{"formula": "NbMoCo4", "sg": "F-43m", "xc": "vdW-DF2", "mean atomic volume [Å^3/atom]": 13.1}